Calculations on CoNiPt [#151] with r²SCAN yield a shear modulus μ of 91 GPa and an elastic modulus of 240 GPa.